wurtzite Al0.67Sc0.33N with Zn on 8.33% of the cation sites and Hf on 8.33% of the cation sites, stress-free, one quasi-random Al24Sc16Hf4Zn4N48 cell, uniform polarization reversal through the layered hexagonal structure / DFT (PBEsol) (remark: the same calculation in r2SCAN+rVV10 missed its lab check; real films switch at far lower fields) / intrinsic coercive field from the path's steepest slope (forward): 4.1 MV/cm / intrinsic coercive field from the path's steepest slope (backward): 3.0 MV/cm
lone Sn ad-atom on Mo(211) / transition-state theory on r2SCAN+rVV10 (remark: this method missed its lab check on barriers; the slab's magnetism may be an artefact) / rate per path of hopping in the easiest direction (25 °C): 340000 s⁻¹ / rate per path of hopping in the easiest direction (100 °C): 7.7e+06 s⁻¹ / rate per path of hopping in the easiest direction (250 °C): 2.7e+08 s⁻¹ / rate per path of hopping in the easiest direction (400 °C): 1.9e+09 s⁻¹
β-Si₃N₄ (0001) with surface densities of 6.0 nm⁻² for NH₂ and 6.0 nm⁻² for NH, C atom (in a molecule with no bond to the surface; bonded to 2 H and 2 C) of intact adsorbed (2,4-dimethylpentadienyl)(ethylcyclopentadienyl)ruthenium, coverage = 0.67/nm2 / r2SCAN ΔSCF on r2SCAN+rVV10 geometries (remark: its lab check passed, but had no case like this) / core-level C 1s binding energy (from the vacuum level of the adsorbate-free surface, calibrated to one measured line): 289.81 eV
4H-SiC, F(C)–Ga(Si) complex, 4H polytype, charge +1, spin 1/2, on the hexagonal site of Si and the quasi-cubic site of C, about C1 symmetry, nucleus: F with 2 Si at 1.87 to 1.88 Å, part of the defect, 2.57 Å from the atom with the most spin / r2SCAN on HSE06 geometries (remark: this charge is never the stable one; in a test radical the isotropic part was over 25% off the all-electron value) / isotropic ¹⁹F hyperfine coupling a: 1630 MHz / axial ¹⁹F hyperfine coupling b (A∥ = a + 2b): 62.2 MHz
O-deficient site (V_O) with added N close to the a-La₂O₃/a-HfO₂ interface, z = 0.5 Å into amorphous HfO₂, with z = 0 at interface 1 / HSE06 hybrid DFT (remark: one site in one model; this method missed its lab check) / isotropic N-14 hyperfine coupling of the atom with the most spin (charge state 0): 20.2 MHz
(101) surface of α-cristobalite SiO₂ with 4.9 Q³ silanols/nm², band of the O-C stretch of CH3 bonded to O (mixed with the Hf-O stretch of O bonded to C and Hf; the higher in wavenumber of 2 such; one mode per cell) at the reacting site after the step O-Hf(OMe)3* + H2O → O-Hf(OH)(OMe)2* + MeOH (earlier: Hf(OMe)4 monomer binds at O-H and loses OMe as MeOH), A_cell = 1.6 nm² / rev-vdW-DF2 (remark: such values missed their lab check in r2SCAN+rVV10; the product may have lower forms) / harmonic wavenumber: 1177 cm-1
InP (F4̄3m), periodically ordered alloy containing 1 Cd_In per 8 In lattice sites, cell formula In₇CdP₈, SG F4̄3m, charge 0 / r2SCAN meta-GGA / mean lattice constant a (of the host's cell): 5.900 Å
hexagonal La₂O₃ (P3̄m1), Al(La)–Hf(La) complex, charge +1, C1 but nearly Cs symmetry, atom: the defect's Al, with 4 O as neighbours / r2SCAN meta-GGA / single-atom (Einstein) wavenumber (stiffest axis, with all other atoms held): 526 cm-1 / single-atom (Einstein) wavenumber (middle axis, with all other atoms held): 479 cm-1 / single-atom (Einstein) wavenumber (softest axis, with all other atoms held): 443 cm-1
non-crystalline In–Ga–Zn oxide with [In]:[Ga]:[Zn] = 1:2:1, O atom (bonded to 2 In and 1 Ga at 1.84 to 2.18 Å), defect-free, melt-quenched sample 8 / LAK on r2SCAN geometries (remark: such values missed their lab check; a learned potential made the glass) / quadrupole coupling C_Q of ¹⁷O: 4.78 MHz
Si-Si scission by F⁻(aq) (Si model cluster: SiF₃-SiH₂OH), with 3 extra explicit water molecules and 1 M etchant, via an associative route / r2SCAN-D4/SMD//B3LYP-D4 (remark: this method missed its lab check; the change with temperature is unreliable) / log10 of the Eyring rate per bond in s⁻¹ (80 °C, 1 mol/L of etchant): -0.3
reaction Hf(CH3O)(MeCp)2(NH2)* → Hf(CH3OH)(MeCp)2(NH)* on Hf/N-terminated HfN(100) / rev-vdW-DF2 (remark: this method puts whole depositions too far uphill; a pose with a barely broken bond is lower) / reaction energy (each species adsorbed separately): 2.08 eV
a Si dangling bond (backed by two Si and one O) near the interface of HfSiO4 on Si(001), 0.7 Å into the Si from interface 1, the upper (001) face of Si against HfSiO4, total charge -1, reaction: Si-H + H in a bond of the channel → bare Si + H2 / r2SCAN meta-GGA (remark: one path at one site in one model; the bonds that change differ from those named; the H2 is bound to the site; the same calculation in HSE06 missed its lab check) / reverse barrier: 0.14 eV
non-crystalline In–Ga–Zn oxide with [In]:[Ga]:[Zn] = 2:1:3, 90 O atoms, defect-free, melt-quenched sample 6 / r2SCAN meta-GGA (remark: not checked against measurements; a learned potential made the glass) / mean initial-state O 1s binding-energy shift (of the 3 bonded to 1 In and 2 Ga, relative to the mean of all): 0.01 eV / mean initial-state O 1s binding-energy shift (of the 3 bonded to 1 In, 2 Ga and 1 Zn, relative to the mean of all): 0.69 eV / mean initial-state O 1s binding-energy shift (of the 4 bonded to 1 In, 1 Ga and 1 Zn, relative to the mean of all): 0.06 eV / mean initial-state O 1s binding-energy shift (of the 15 bonded to 1 In, 1 Ga and 2 Zn, relative to the mean of all): 0.14 eV / mean initial-state O 1s binding-energy shift (of the 4 bonded to 1 In and 2 Zn, relative to the mean of all): -0.36 eV / mean initial-state O 1s binding-energy shift (of the 12 bonded to 1 In and 3 Zn, relative to the mean of all): -0.21 eV
O-O bond scission in adsorbed O₂ to give 2 O* on Ir(111) precovered by 7.8 Cl nm⁻², lateral cell area: 1.03 nm² / harmonic transition-state theory on optB88-vdW//rev-vdW-DF2 (remark: the same calculation in rev-vdW-DF2 missed its lab check on clean surfaces' barriers; the layer rearranges into a higher form than its reference, and a lower one may exist; the search may have missed a lower arrangement of the layer; any barrier to entering the layer is left out) / log10 of the reaction probability per collision from the gas (300 °C, if the layer doesn't block it): 0.0
SiH₃Cl* → SiH₂Cl* + H* on Ni/Si-terminated NiSi(111) with 1.3 iPr-amd per nm², 1.54 nm² cell, iPr-amd: N,N'-diisopropylacetamidinate / r2SCAN+rVV10//rev-vdW-DF2 (remark: the same calculation in rev-vdW-DF2 missed its lab check on clean surfaces' barriers; an adsorbed state may be short-lived; getting through the layer probably has a higher barrier; no saddle, as the path falls straight to the products; the top lies below the separated reactants or products) / energy of the proposed path's top above the adsorbed reactant: -0.09 eV
amorphous In-Ga mixed oxide with a molar In-to-Ga ratio of 3:1, O atom (bonded to 3 In; 3.63 Å from the defect) at an O vacancy holding one H (charge +1; as H on metal; the missing O was bonded to 3 In and 1 Ga; nearest metals In at 2.1 Å, Ga at 2.2 Å, In at 2.2 Å, In at 2.5 Å and In at 3.4 Å) / r2SCAN meta-GGA (remark: such values missed their lab check; a learned potential made the glass) / quadrupole coupling C_Q of ¹⁷O: 4.55 MHz / field-gradient asymmetry η: 0.52
one Li atom adsorbed on 4% biaxially tensile-strained free-standing monolayer h-BN with a single B vacancy, at its final position after adsorption / r2SCAN+rVV10 (remark: this method missed its lab check) / distance from the sheet's mid-plane: 1.12 Å
bare (101) facet of anatase-phase TiO₂, band of the Mo-O stretch of O bonded to Mo (one mode per cell) at the reacting site before the step MoO2Cl* → MoO2* + Cl* (earlier: MoO2Cl2 dissociates at its bond to Cl), A_cell = 1.2 nm² / DFT (PBEsol) (remark: not checked against measurements) / infrared intensity (per cell, field normal to the surface): 50 km/mol
Si dangling bond (backed by two C and one O) with added H near the interface of SiO2 on 3C-SiC(001), 0.8 Å into the 3C-SiC from interface 2 / r2SCAN meta-GGA (remark: one site in one model; a lower structure may be missing; the same calculation in HSE06 missed its lab check) / binding energy (positive if bound) relative to interstitial H 3.5 Å into the 3C-SiC (Fermi level at the VBM of 3C-SiC): 0.55 eV / binding energy (positive if bound) relative to interstitial H 3.5 Å into the 3C-SiC (Fermi level at mid-gap of 3C-SiC): 2.27 eV / binding energy (positive if bound) relative to interstitial H 3.5 Å into the 3C-SiC (Fermi level at the CBM of 3C-SiC): 3.01 eV
HfO2 (Pca21), Y on Hf's site next to a vacancy of O, charge 0, spin 1/2, on the O site with 3 Hf at a mean 2.10 Å, about C1 symmetry, nucleus: O with 4 Hf at 2.04 to 2.25 Å, 5.46 Å from the atom with the most spin / PBEsol on HSE06 geometries (remark: the electron may be partly the host's own) / isotropic ¹⁷O hyperfine coupling a: -9.82 MHz / axial ¹⁷O hyperfine coupling b (A∥ = a + 2b): -1.61 MHz / quadrupole coupling eQVzz/h of ¹⁷O: -1.07 MHz / net spin on the atom (in its Voronoi cell): 0.011 electrons
wurtzite ZnO(0001) thin-film capacitor with its top and bottom Ni(111) electrodes shorted together, 8 cation layers thick, fcc Ni strained to match the film, abrupt interfaces, single domain / r2SCAN+rVV10 (remark: not checked against measurements) / out-of-plane strain in the film's middle (relative to the bulk at the same in-plane lattice): 0.2 % / mean out-of-plane polar cation-anion offset in the bulk: 0.63 Å
unpassivated clean AlN(101̄0) surface, reaction NH3(g) → NH2* + H* (dissociative adsorption; NH2 goes to the Al atom and H to the N atom) at two top atoms that face each other across a trough (bare Al and bare N), lateral cell area of 1.23 nm² / RPBE//r2SCAN+rVV10 (remark: r2SCAN+rVV10 missed its lab check on barriers) / activation barrier (from the adsorbed state): 0.16 eV / transition-state energy (relative to the separated reactants): -1.21 eV / reverse barrier: 0.30 eV
elementary step SiH₂I₂* → SiH₂I* + I* on the Si termination of CoSi₂(111) at 9.0 nm⁻² Cl precoverage, lateral cell area: 1.12 nm² / harmonic transition-state theory on r2SCAN+rVV10//rev-vdW-DF2 (remark: the same calculation in rev-vdW-DF2 missed its lab check on clean surfaces' barriers; the surface itself rearranges; may include a further rebuilding of the surface; only an estimate, as no saddle converged) / log10 of the forward rate constant in s⁻¹ (200 °C): -17.5 / log10 of the forward rate constant in s⁻¹ (300 °C): -12.1 / log10 of the forward rate constant in s⁻¹ (400 °C): -8.2 / log10 of the reaction probability per collision from the gas (300 °C, if the layer doesn't block it): -25.8
CdTe (space group F-43m) doped with 4.5×10²⁰ cm⁻³ Al occupying 3.12% of the Cd sublattice, ordered doping with neutral centers, lattice parameters constrained to undoped r2SCAN+rVV10 values, excluding spin-orbit coupling / r2SCAN meta-GGA (remark: not checked against measurements) / dopant scattering potential for electrons (rms matrix element times cell volume, between states 0.48 Å⁻¹ apart and 1.21 eV from the band edge): 68 eV Å³